DFT results

crystal & symmetry & method & result \\
\hline
SnGe$_{7}$C$_{2}$ & I-4m2 & PET-OMAD-S (machine-learned potential) & shear modulus (Hill average) 37.32 GPa; Young's modulus (Hill average) 97.92 GPa; elastic constant C11 126.5 GPa; elastic constant C12 65.60 GPa; elastic constant C13 65.80 GPa; elastic constant C33 134.3 GPa \\
Ru$_{5}$NiPt$_{2}$ & C2/m & MACE-MPA-0 (machine-learned potential) & shear modulus (Hill average) 158.5 GPa; Young's modulus (Hill average) 405.0 GPa; highest zone-centre vibration of the computed cell 191.9 cm⁻¹; energy of mixing from Ru5Pt3 and Ru5Ni3 in the C2/m structure 4.375 meV/atom; Poisson's ratio (Hill average) 0.278; longitudinal speed of sound in a polycrystal 6.031 km/s \\